Calculated properties

ZrNBr (P4/nmm), on the lattice of ThNBr by PBEsol → mean distance to the nearest neighbour 2.539 Å, mean distance from the Zr site to its 4 nearest neighbours 2.180 Å